DFT results

Q: What does DFT (PBEsol) give for CSi7 [Amm2]?
A: The unit-cell edge length a is 3.631 Å, the lattice constant b is 7.359 Å and the unit-cell edge length c is 10.36 Å.

Task: estimate the DFT (PBEsol) result for the point defect Hf_Zr in N3Ti2Zr [P-3m1] (substitution level 1/4).
Answer: unit-cell edge length a 3.063 Å, unit-cell edge length c 7.469 Å, average bond length at the dopant site (6 nearest neighbors) 2.208 Å and volume change per atom -0.299 %